Simulation summary

PBE gives titanium(IV) pyrophosphate (TiP$_2$O$_7$) (space group P2$_1$, #4) a calculated band gap of 2.79 eV. PBE predicts that a (0001) film of ReFe3 (about 10 Å thick ({0001} on the underlying hexagonal axes)) (remark: doubtful) has a calculated band gap of 0.00 eV.